## hexagonal La2O3, N substituting for O (N_O), in its lowest form at each charge
r²SCAN results
remark: its two charges lie on unlike sites or axes; not checked against measurements
acceptor ionization energy (0/-1): 1.58 eV
d(E_T − E_V)/dp, 0/-1 level: -5 meV/GPa
d[E_C − ε(0/-1)]/dP: 6 meV/GPa

## amorphous phase of InGaZnO4 (270 K/ps quench), O atom (bonded to 2 In and 2 Ga; 2.64 Å from the defect) at an O vacancy (charge 0; the missing O was bonded to 2 In and 1 Ga; nearest metals In at 1.7 Å, In at 2.1 Å, Ga at 2.4 Å, Ga at 3.1 Å and Ga at 3.4 Å)
r²SCAN results
remark: such values missed their lab check; a learned potential made the glass; the structure isn't a minimum in HSE06
¹⁷O NMR quadrupolar coupling parameter C_Q: -2.52 MHz
asymmetry parameter η of the electric field gradient tensor: 0.81

## the Σ59 (7-13)[11-2] symmetric tilt grain boundary in fluorite CoSi2
r²SCAN results
remark: may include another fault beside the boundary; a lower structure may exist
radius of the largest interstitial hole, to the nearest nucleus: 2.30 Å

## ZnMe2 adsorbed on bare Ge(100), with buckled dimers (p(2×2)), coverage 0.78 per nm², reacted: split into ZnCH3 (on Ge) and CH3 (on Ge), 1 Zn-C bond opened
HSE06-D3//r2SCAN+rVV10 results
remark: the same calculation in r2SCAN+rVV10 missed its lab check; other products may be lower
energy change on reactive adsorption of the gas-phase molecule (negative if exothermic): -2.10 eV

## tetragonal P42/nmc phase of HfO2 with Sc on 6.25% of the cation sublattice, 1.56% of O sites vacant for charge compensation and a further 3.12% vacant without compensation, stress-free, one quasi-random Hf30Sc2O61 cell
r2SCAN+rVV10 results
remark: the tetragonal cell is distorted, and is tetragonal only on average
cell volume per cation: 32.87 Å3

## In-Ga-Zn oxide (amorphous, 1:2:1 metal atomic ratio), hydroxyl's H at an O vacancy holding two H (charge +2)
LAK on r2SCAN geometries results
remark: such values missed their lab check, which had only other elements; a learned potential made the glass; some sites include a lasting rearrangement of the glass
magnitude of the ²H NQCC C_Q, 4-site average: 0.228 MHz
²H quadrupole coupling e²qQ/h (C_Q), smallest magnitude among 4 sites: 0.132 MHz
maximum magnitude of the ²H quadrupolar coupling constant C_Q over 4 sites: 0.307 MHz
²H C_Q magnitude std. dev. (1σ, 4 sites): 0.082 MHz

## scission of surface-bound Al(C2H5)3 into surface-bound Al(C2H5)2 and C2H5 on the Al termination of θ-CuAl2(001)
optB88-vdW//rev-vdW-DF2 results
remark: the same calculation in rev-vdW-DF2 missed its lab check; the saddle has no imaginary mode on a rigid slab
E_a from the adsorbed reactant: 0.23 eV
E_TS relative to the gas-phase reactant: -1.07 eV

## wurtzite GaN with La on 33.3% of the cation sites, (0001) film at -2% biaxial strain, one quasi-random Ga32La16N48 cell
r2SCAN+rVV10 results
cell volume per cation: 27.53 Å3
lattice constant ratio (c/a): 1.672
mean wurtzite u value: 0.3719
in-plane film stress, averaged over the two in-plane directions (tensile > 0): -3.9 GPa

## hcp-Ti symmetric tilt GB, GB plane (20-23), tilt axis [1-210]
r²SCAN results
remark: r2SCAN puts another bulk phase lower
radius of the largest interstitial hole, to the nearest nucleus: 2.07 Å

## isolated neutral Tc–Bi atom pair, lowest electronic state found
scalar-relativistic r2SCAN results
E(next) − E(lowest) for the electron configurations found at R = 2 Å: 0.13 eV
E(next) − E(lowest) for the electron configurations found at R = 2.2 Å: 0.11 eV
E(next) − E(lowest) for the electron configurations found at R = 2.4 Å: 0.22 eV

## gaseous InMe2Et, name: ethyldimethylindium
binary-encounter-Bethe (BEB) theory on Hartree-Fock orbitals with an ωB97M-V threshold results
remark: not checked against measurements
peak electron-impact TICS: 16.0 Å²
position of the maximum in the electron ionisation cross-section: 74 eV

## benzene adsorbed on bare Co(0001), coverage 1.19 per nm², intact
rev-vdW-DF2 results
remark: the same calculation in r2SCAN+rVV10 missed its lab check
adsorption energy E_ads (negative = exothermic): -1.56 eV

## interstitial Li in amorphous InGaZnO4, charge +1, mean over cells' lowest sites
r²SCAN results
remark: this method missed its lab check; a learned potential made the glass
distance from Li to its nearest neighbor: 1.89 Å

## deposition of solid Mo from gaseous Mo(C6H6)2 and CH3CH(CH3)OH by Mo(C6H6)2 + 6 CH3CH(CH3)OH → Mo + 6 CH3C(CH3)O + 6 C2H4, with all other species gaseous
optB88-vdW//rev-vdW-DF2 results
remark: this method missed its lab check, putting depositions too far uphill
ΔE_el for the reaction: 3.88 eV
Gibbs free energy of reaction at 200 °C and 1 bar partial pressure of each gas: -1.49 eV
Gibbs free energy of reaction at 300 °C and 1 bar partial pressure of each gas: -2.48 eV
Gibbs free energy of reaction at 400 °C and 1 bar partial pressure of each gas: -3.46 eV

## Cl2* ⟶ 2 Cl* on NiSi2(111) with Si termination
optB88-vdW//rev-vdW-DF2 results
remark: the same calculation in rev-vdW-DF2 missed its lab check; no saddle, as the path falls straight to the products; a reactant or product has no intact minimum
energy of the highest point on the proposed path relative to the gas-phase reactant: -0.73 eV

## N on S's site beside N on S's site in the same plane in free-standing monolayer 2H-WS2
rev-vdW-DF2 results
remark: not checked against measurements
E_bind (positive = bound) for neutral defects: 0.29 eV

## unsupported orthorhombic GeO2(100) film (α-PbO2 type, Pbcn, 5 cation layers), indexed on a 4.3 × 5.3 × 4.8 Å cell, bare
r2SCAN+rVV10 results
remark: not checked against measurements
⟨d_bond⟩ in cation layer 1 from the surface (both faces averaged): 1.836 Å
⟨d_bond⟩ in cation layer 2 from the surface (both faces averaged): 1.885 Å
⟨d_bond⟩ in cation layer 3 from the surface (both faces averaged): 1.892 Å

## a-SiO2 (4.1 OH/nm²), reaction [C2H2N3]* + HfCl4 → Cl* + [C2H2N3]HfCl3 at a full inhibitor layer of 1,2,4-triazole (bound by triazole + OH* → C2H2N3* + H2O; 3.4 per nm²), 1.45 nm² cell
r2SCAN+rVV10 results
remark: not checked against measurements; an unconfirmed saddle; one patch of a glass that a learned potential made; the slab has a lower form
TS energy relative to separated reactants: 0.31 eV
activation barrier relative to the adsorbed state: 1.90 eV

## regular Si-N bond near the interface of nitrided SiO2 on 4H-SiC(11-20), 0.8 Å into the 4H-SiC from interface 1, total charge 0, reaction: among the atoms of Si-N + H2O, a step that breaks Si-O and O-H and forms Si-O, Si-O and N-H
r2SCAN+rVV10 + transition-state theory with a kT/h prefactor results
remark: one path at one site in one model; a more direct path may be much lower; not checked against measurements
log10 of the ZPE-corrected forward rate constant in s⁻¹ at 125 °C: -9.0
log10 of the ZPE-corrected forward rate constant in s⁻¹ at 400 °C: 0.2
log10 of the ZPE-corrected reverse rate constant in s⁻¹ at 125 °C: -1.7
log10 of the ZPE-corrected reverse rate constant in s⁻¹ at 400 °C: 4.5

## Ru (space group Fm-3m), Re on Ru's site at the coherent twin boundary on (111)
r²SCAN results
remark: not checked against measurements
E_seg at the site nearest the fault plane, negative for binding: -0.087 eV

## polar orthorhombic ZrO2, Cu in an interstitial position (Cu_i), in the growth that favours it most, with chemical potentials relative to the elements of 0 eV for Cu
r2SCAN with HSE06 band edges results
remark: a lower state may be missing; not checked against measurements
formation energy E_f of the defect with charge +3 for a Fermi level at the top of the valence band: -2.55 eV
formation energy E_f of the defect with charge +2 for a Fermi level at the top of the valence band: -1.74 eV
formation energy E_f of the defect with charge +1 for a Fermi level at the top of the valence band: 0.28 eV
formation energy E_f of the defect with charge 0 for a Fermi level at the top of the valence band: 4.94 eV
formation energy E_f of the defect with charge -1 for a Fermi level at the top of the valence band: 9.09 eV
defect formation energy E^f for a mid-gap Fermi level: 3.03 eV

## the reaction cyclo[C(C)CCHCHCH]* → CHCHCHC(C)C* on Ni/Si-terminated NiSi(111)
harmonic transition-state theory on rev-vdW-DF2 results
remark: this method missed its lab check on barriers; the surface itself rearranges
log₁₀ of the forward rate constant k_f (s⁻¹) at 200 °C: -5.3
log₁₀ of the forward rate constant k_f (s⁻¹) at 300 °C: -2.0
log₁₀ of the forward rate constant k_f (s⁻¹) at 400 °C: 0.3

## single-atom Cr on a free-standing graphene monolayer with a C divacancy
rev-vdW-DF2 on r2SCAN+rVV10 geometries results
remark: the same calculation in r2SCAN+rVV10 missed its lab check
−ΔE_ads at the most stable site, relative to the free atom: 5.07 eV
transition-state energy relative to the isolated atom, for passage through the sheet: -4.57 eV
ΔE at the most stable site, relative to an adatom on the defect-free sheet: -4.66 eV
transition-state energy for passing through the sheet, relative to an adatom on the pristine sheet: -4.17 eV

## gas-phase dissociative electron attachment e⁻ + Ir(thd)(CO) → Ir(thd)⁻ + CO, thd: 2,2,6,6-tetramethyl-3,5-heptanedionato
ωB97M-V//ωB97X-D3(BJ) results
remark: not checked against measurements; far from the other functionals; a ground state's spin is unsure
thermochemical onset at 0 K: 2.29 eV